Relaxed structures from a DFT study of the reaction H* + H* → H2(g) (recombinative desorption) at two bonded surface atoms (Sc-H and N-H) on otherwise clean GaN(10-10)

They can include metastable forms and reference structures, such as a clean host or a free molecule. Learned potentials proposed many of the starting structures, and made any amorphous part.

A slab (Ga47H18N48Sc), relaxed in r2SCAN+rVV10 with the first 48 atoms held:
114
Lattice="12.7076 0 0 0 10.3482 0 0 0 22.5" pbc="T T F"
H 0 4.658 6
H 3.177 4.658 6
H 6.354 4.658 6
H 9.531 4.658 6
H 0 9.832 6
H 3.177 9.832 6
H 6.354 9.832 6
H 9.531 9.832 6
H 0 2.281 6.529
H 3.177 2.281 6.529
H 6.354 2.281 6.529
H 9.531 2.281 6.529
H 0 7.455 6.529
H 3.177 7.455 6.529
H 6.354 7.455 6.529
H 9.531 7.455 6.529
Ga 0 0 7.483
Ga 3.177 0 7.483
Ga 6.354 0 7.483
Ga 9.531 0 7.483
N 0 1.949 7.483
N 3.177 1.949 7.483
N 6.354 1.949 7.483
N 9.531 1.949 7.483
Ga 0 5.174 7.483
Ga 3.177 5.174 7.483
Ga 6.354 5.174 7.483
Ga 9.531 5.174 7.483
N 0 7.123 7.483
N 3.177 7.123 7.483
N 6.354 7.123 7.483
N 9.531 7.123 7.483
Ga 1.589 2.587 8.4
Ga 4.765 2.587 8.4
Ga 7.942 2.587 8.4
Ga 11.119 2.587 8.4
N 1.589 4.536 8.4
N 4.765 4.536 8.4
N 7.942 4.536 8.4
N 11.119 4.536 8.4
Ga 1.589 7.761 8.4
Ga 4.765 7.761 8.4
Ga 7.942 7.761 8.4
Ga 11.119 7.761 8.4
N 1.589 9.71 8.4
N 4.765 9.71 8.4
N 7.942 9.71 8.4
N 11.119 9.71 8.4
N 1.595 1.932 10.218
N 4.765 1.927 10.224
N 7.936 1.932 10.218
N 11.119 1.924 10.219
Ga 1.589 5.127 10.248
Ga 4.765 5.134 10.236
Ga 7.942 5.127 10.247
Ga 11.119 5.131 10.247
N 1.59 7.092 10.223
N 4.765 7.096 10.219
N 7.941 7.093 10.223
N 11.119 7.097 10.221
Ga 1.583 10.318 10.238
Ga 4.765 10.315 10.239
Ga 7.948 10.318 10.238
Ga 11.119 10.309 10.245
Ga 0.002 2.581 11.107
Ga 3.191 2.576 11.15
Ga 6.34 2.576 11.149
Ga 9.528 2.581 11.107
Ga 0 7.764 11.106
Ga 3.177 7.759 11.103
Ga 6.354 7.759 11.103
Ga 9.531 7.764 11.106
N 3.174 9.69 11.143
N 6.357 9.69 11.143
N 0.002 4.52 11.166
N 3.191 4.523 11.174
N 6.34 4.523 11.173
N 9.529 4.52 11.166
N 0.001 9.699 11.162
N 9.53 9.699 11.162
N 3.12 1.91 12.986
N 6.411 1.91 12.986
N 9.547 1.906 12.999
N 12.691 1.906 12.999
Ga 6.365 5.124 13.05
N 3.198 7.088 13.011
N 6.333 7.088 13.011
N 9.532 7.077 12.992
N 12.706 7.077 12.993
Ga 3.127 10.323 13.035
Ga 6.404 10.323 13.034
Ga 3.166 5.124 13.05
Ga 9.533 5.136 13.088
Ga 12.705 5.135 13.088
Ga 9.536 10.308 13.091
Ga 12.703 10.308 13.091
Ga 1.566 2.73 13.634
Ga 7.965 2.73 13.634
Ga 11.119 2.732 13.642
Ga 1.587 7.889 13.636
Ga 7.944 7.889 13.636
Ga 11.119 7.897 13.637
Ga 4.765 7.985 13.626
N 1.593 4.528 13.894
N 4.765 4.464 13.902
N 7.937 4.528 13.894
N 11.119 4.523 13.897
N 1.582 9.676 13.887
N 7.949 9.676 13.887
N 11.119 9.685 13.894
N 4.765 9.792 13.852
Sc 4.766 2.33 14.199
H 4.766 4.775 14.878
H 4.775 2.272 16.058

A slab (Ga47H16N48Sc), relaxed in r2SCAN+rVV10 with the first 48 atoms held:
112
Lattice="12.7076 0 0 0 10.3482 0 0 0 22.5" pbc="T T F"
H 0 4.658 6
H 3.177 4.658 6
H 6.354 4.658 6
H 9.531 4.658 6
H 0 9.832 6
H 3.177 9.832 6
H 6.354 9.832 6
H 9.531 9.832 6
H 0 2.281 6.529
H 3.177 2.281 6.529
H 6.354 2.281 6.529
H 9.531 2.281 6.529
H 0 7.455 6.529
H 3.177 7.455 6.529
H 6.354 7.455 6.529
H 9.531 7.455 6.529
Ga 0 0 7.483
Ga 3.177 0 7.483
Ga 6.354 0 7.483
Ga 9.531 0 7.483
N 0 1.949 7.483
N 3.177 1.949 7.483
N 6.354 1.949 7.483
N 9.531 1.949 7.483
Ga 0 5.174 7.483
Ga 3.177 5.174 7.483
Ga 6.354 5.174 7.483
Ga 9.531 5.174 7.483
N 0 7.123 7.483
N 3.177 7.123 7.483
N 6.354 7.123 7.483
N 9.531 7.123 7.483
Ga 1.589 2.587 8.4
Ga 4.765 2.587 8.4
Ga 7.942 2.587 8.4
Ga 11.119 2.587 8.4
N 1.589 4.536 8.4
N 4.765 4.536 8.4
N 7.942 4.536 8.4
N 11.119 4.536 8.4
Ga 1.589 7.761 8.4
Ga 4.765 7.761 8.4
Ga 7.942 7.761 8.4
Ga 11.119 7.761 8.4
N 1.589 9.71 8.4
N 4.765 9.71 8.4
N 7.942 9.71 8.4
N 11.119 9.71 8.4
N 1.598 1.929 10.219
N 4.765 1.924 10.223
N 7.933 1.929 10.219
N 11.119 1.921 10.215
Ga 1.591 5.129 10.248
Ga 4.765 5.13 10.243
Ga 7.94 5.129 10.248
Ga 11.119 5.132 10.246
N 1.589 7.095 10.222
N 4.765 7.095 10.219
N 7.942 7.095 10.222
N 11.119 7.098 10.221
Ga 1.589 10.315 10.242
Ga 4.765 10.312 10.241
Ga 7.942 10.315 10.242
Ga 11.119 10.307 10.245
Ga 0.002 2.582 11.095
Ga 3.195 2.592 11.139
Ga 6.336 2.592 11.139
Ga 9.529 2.582 11.095
Ga 3.18 7.749 11.109
Ga 6.351 7.749 11.109
Ga 0.001 7.762 11.104
Ga 9.529 7.762 11.104
N 0 4.519 11.164
N 3.18 4.529 11.167
N 6.35 4.529 11.167
N 9.531 4.519 11.164
N 0.002 9.697 11.164
N 3.178 9.686 11.155
N 6.353 9.686 11.155
N 9.529 9.697 11.164
N 3.139 1.907 12.985
N 6.392 1.907 12.985
N 9.549 1.9 12.986
N 12.689 1.9 12.986
N 0.001 7.079 12.994
N 3.199 7.08 13.014
N 6.332 7.08 13.014
N 9.53 7.079 12.994
Ga 3.146 10.317 13.046
Ga 6.385 10.317 13.047
Ga 0.002 5.135 13.085
Ga 3.212 5.103 13.09
Ga 6.319 5.103 13.09
Ga 9.529 5.135 13.085
Ga 9.533 10.303 13.088
Ga 12.705 10.303 13.088
Ga 1.563 2.733 13.597
Ga 7.967 2.733 13.597
Ga 11.119 2.734 13.628
Ga 1.594 7.888 13.631
Ga 7.937 7.888 13.631
Ga 11.119 7.897 13.633
Ga 4.765 7.957 13.645
N 4.765 4.394 13.881
N 1.595 4.521 13.891
N 7.936 4.521 13.891
N 11.119 4.523 13.896
N 1.587 9.68 13.895
N 7.944 9.679 13.895
N 11.119 9.686 13.897
N 4.765 9.771 13.902
Sc 4.766 2.48 14.13
